Computed values

## barium diselenide (BaSe2) [C2/m]
PBEsol results
D_calc: 5.442 g/cm^3
lattice parameter b: 6.131 Å
c-axis length: 5.054 Å
mean bond length between the Ba site and its 6 nearest neighbours: 3.306 Å
measured: BaSe2 (ThC2 type, C2/c): density 4.94 g/cm³ (X-ray diffraction)

## Ta2Pt3 [I4/mmm]
PBEsol results
D_calc: 20.00 g/cm^3
average nearest-neighbor distance ⟨dNN⟩: 2.772 Å
lattice parameter along the a axis: 2.796 Å
c-axis length: 20.12 Å
mean bond length between the Ta site and its 12 nearest neighbours: 2.801 Å

## Na2LaInTe4 [P2/m]
r2SCAN results
D_calc: 5.118 g/cm^3
average nearest-neighbor distance ⟨dNN⟩: 3.131 Å
lattice parameter along the a axis: 7.806 Å
lattice parameter b: 4.451 Å
c-axis length: 7.997 Å
conventional-cell β: 109.0 °

## LaIrRh [Imma]
r2SCAN results
D_calc: 12.74 g/cm^3
average nearest-neighbor distance ⟨dNN⟩: 2.864 Å
lattice parameter along the a axis: 5.404 Å
lattice parameter b: 5.435 Å
c-axis length: 7.703 Å
mean bond length between the Rh site and its 6 nearest neighbours: 2.717 Å

## TaAlN [P4/nmm]
r2SCAN results
D_calc: 9.367 g/cm^3
average nearest-neighbor distance ⟨dNN⟩: 2.308 Å
lattice parameter along the a axis: 2.926 Å
c-axis length: 9.191 Å
average distance from the Al site to its first coordination shell: 2.650 Å

## Li2InGaTe4 [I-4]
HSE06 results
D_calc: 4.661 g/cm^3
average nearest-neighbor distance ⟨dNN⟩: 2.686 Å
lattice parameter along the a axis: 6.416 Å
c-axis length: 12.27 Å
mean bond length between the Te site and its 4 nearest neighbours: 2.740 Å

## ZrTaSi [I4/mmm]
r2SCAN results
D_calc: 9.159 g/cm^3
average nearest-neighbor distance ⟨dNN⟩: 2.751 Å
lattice parameter along the a axis: 3.844 Å
c-axis length: 14.73 Å
smallest separation between any tantalum atom and another atom: 2.718 Å

## Pd5AgS [P4/mmm]
r2SCAN results
D_calc: 10.30 g/cm^3
average nearest-neighbor distance ⟨dNN⟩: 2.539 Å
lattice parameter along the a axis: 3.948 Å
c-axis length: 6.953 Å
mean bond length between the S site and its 8 nearest neighbours: 2.438 Å